PBEsol run on SnGe2Pb2 in Cm finished: formation energy from the elements = 0.2 eV atom⁻¹
vdW-DF2 run on NiMoZrHf in No. 99 (remark: doubtful: it includes the strain energy of another functional's geometry) finished: formation energy from the elements = -0.2 eV atom⁻¹
PBEsol run on PrGaSe2 in Pm finished: formation energy from the elements = -1.3 eV atom⁻¹
HSE06+D3(BJ) run on N4I3BrCl4 in No. 2 finished: formation energy from the elements = -0.2 eV atom⁻¹